| Formula | Symmetry | Case | Method | Remark | Result |
|---|---|---|---|---|---|
| BaMgH4 | Cmcm | (010) surface, ending in 2 H over Ba | r2SCAN | - | surface energy σ 0.3 J/m2 |
| monoclinic ordered AgGaTe0.5Se1.5 | C2 | substitutional silicon impurity at the gallium site | DD-RSH-CAM | - | trap level Et − Ev (+/0) 1.74 eV; trap depth Ec − Et (+/0) 0.01 eV |
| CdO | Fm-3m | self-trapped hole | r2SCAN | no self-trapped carrier was found | trapping energy E_trap 0.00 eV |
| SrCuPS4 | I-4 | (112) surface, ending in S over SrCuP and, on the other side, ending in S over 2 S | r²SCAN+rVV10 | - | average surface energy 0.26 J/m2; half the trace of the mean surface stress tensor (tensile positive) 0.2 N/m |
| hexagonal Bi3La5(10-11) surface | P63/mcm | outermost layer 2 La, subsurface Bi and, on the other side, outermost layer Bi, subsurface La | r²SCAN+rVV10 | - | average surface energy 0.99 J/m2; half the trace of the mean surface stress tensor (tensile positive) 0.9 N/m |
| wurtzite zinc monoxide | P63mc | interstitial sodium diffusion, 1+ charge state | HSE06 | - | migration barrier within the (0 0 1) plane 0.97 eV |
| monoclinic ordered Mg0.5Cd0.5Te0.25Se0.75(001) surface | C2 | outermost layer half a layer of Te, subsurface Cd, from the bulk band edges | HSE06 | - | CBM depth below vacuum 4.6 eV |
| cubic ordered In0.25Al0.75As | P-43m | arsenic vacancy | HSE06 | further charges may be stable | trap level Et − Ev (2-/3-) 1.92 eV; trap depth Ec − Et (2-/3-) 0.26 eV |